Calculated properties

ordered InCl₀.₅I₀.₅ in Amm2, uniaxial strain ε = +1.5% along [010] by rev-vdW-DF2 -> lattice parameter along the a axis 4.644 Å, unit cell dimension b 4.748 Å, c lattice constant 12.28 Å, crystallographic density Dx 4.810 g/cc, nearest-neighbor distance averaged over all atoms 3.012 Å, shortest I nearest-neighbour distance 3.198 Å
GeIrRuSi in Pmn2₁ by PBEsol -> electronic density of states near the Fermi level (within about 0.2 eV) 0.313 states/eV per atom
A15 AsV₃ in Pm3̄n by SevenNet-l3i5 (machine-learned potential) -> atomic volume 13 Å³/atom
BiCu₂Sb in P6̄m2, -2% (0001) biaxial strain by PET-OMAD-S (machine-learned potential) -> strain energy per atom 6.526 meV/atom, mean biaxial stress (tension positive) -2.671 GPa
PtCu in Cmmm, at 12 GPa by WC -> atomic volume 13 Å³/atom
O₆Ti₂Zr in C2 by HSE06 -> calculated band gap Eg 5.4 eV
W2TiRuO8 in P2/m by PBE -> shortest Ru nearest-neighbour distance 2.029 Å, d_max from Ru to its first coordination shell 2.056 Å
F₆IrRb₂ in P3̄m1 by SevenNet-0 (machine-learned potential) -> ΔEf -2.2 eV atom⁻¹
KRbSe₃ in Cmc2₁ by PBEsol -> atomic volume 31 Å³/atom
HfO₄Sn in P4̄m2 by PBEsol -> atomic volume 11 Å³/atom
HfTi2TaSi4 in Pmmm by r²SCAN -> ΔEf -0.4 eV atom⁻¹
Cd₂MgS₃ in P6₃mc by HSE06@PBE -> calculated minimum direct energy gap 2.496 eV